MgGeN2 [R-3m] was studied in r2SCAN+D3(BJ), where its harmonic mean of the directional hole effective masses equals 0.684 m_0. As measured, unstrained BiOBr (P4/nmm) has an optical gap of 2.84 eV (Tauc plot). tetragonal BiOBr [P4/nmm] (-4.5% biaxial strain in the (001) plane) was studied in GW (G0W0 from PBE), where its calculated E_g equals 3.64 eV. A15 V3Al (biaxially strained by +1.5% in the (001) plane) was studied in DFT-r2SCAN, where its D_calc equals 5.423 g/cm^3, its average nearest-neighbour interatomic distance equals 2.400 Å, its minimum first-shell coordination distance d_min of V equals 2.304 Å, its longest V–neighbour distance in the first coordination sphere equals 2.982 Å and its relative change in the (001) interplanar spacing equals -2.506 %. C6H6I2N2O [P-1] was studied in r2SCAN+D3(BJ)-ATM (remark: doubtful), where its harmonic mean of the directional hole effective masses equals 4.312 m_0. BaCaAl4O8 [Pm] (biaxially strained by -2.25% in the (100) plane) was studied in DFT-r2SCAN, where its median of the optical transition energies equals 12.60 eV and its mean in-plane stress σ_∥ (positive = tensile) equals -7.205 GPa. Mg2Pb3S3Se2 [Imm2] (under 2 GPa) was studied in DFT-PBEsol, where its volume per atom equals 23.0 A^3/atom. W3S2 [I4/mmm] was studied in LDA (VWN), where its calculated E_g equals 0.00 eV. Within vdW-DF-cx, CaCu3Si2 [C2/m] is found to have a D(E) averaged from about 0.4 eV below to about 0.4 eV above E_F of 0.398 states/eV per atom.